With r2SCAN ΔSCF on r2SCAN+rVV10 geometries, we obtain for a surface Ta atom (bonded to 3 N, and to 2 F of the adsorbate; 0.1 Å above the adsorbate-free surface's top heavy atom) beside reacted MoF6 (split into F4Mo (on Ta) and 2 × F (on Ta)) on bare θ-TaN(0001), ending in Ta (at a coverage of 1.12/nm²) (remark: its lab check passed, but had no case like this; the surface is metastable, as it has a lower form; other products may be lower) a tantalum 4f7/2 core-electron binding energy shift (ΔCEBE) from the same level in the substrate of -0.24 eV, a Ta 4f7/2 core-level shift excluding final-state screening, relative to the same line of the substrate of 0.13 eV and a Ta 4f7/2 XPS shift due to final-state effects, measured from the substrate's own peak of -0.37 eV.